Mo((CH3)3CN)2(N(CH3)2)2 adsorbed on Mo(111) by rev-vdW-DF2 (remark: some starts fell apart, so it may be short-lived) → change in zero-point vibrational energy (ZPVE) upon adsorption -0.03 eV, Bader charge on the adsorbate (net) -2.03 e, work function change upon adsorption at one adsorbate per 1.55 nm² -1.17 eV, highest harmonic wavenumber of the adsorbate 3104 cm⁻¹